Calculated properties

According to r2SCAN+rVV10, a surface O atom (bonded to 3 Ga; 2.8 Å below the surface's top heavy atom) of clean amorphous InGaZnO4 surface (remark: one small patch, and a learned potential made the glass) has a length of the shortest oxygen–gallium bond of 1.87 angstrom and a d_max(O–Ga) of 1.95 angstrom. According to r2SCAN+rVV10, a surface O atom (bonded to 4 Ga; 1.6 Å below the adsorbate-free surface's top heavy atom) beside reacted EtSH (split into C2H5S (on Ga) and H (on O)) on clean β-Ga2O3(010) slab (at a coverage of 0.73/nm²) (remark: the surface is metastable, as it has a lower form; other products may be lower) has a length of the shortest oxygen–gallium bond of 1.92 angstrom and a d_max(O–Ga) of 2.12 angstrom.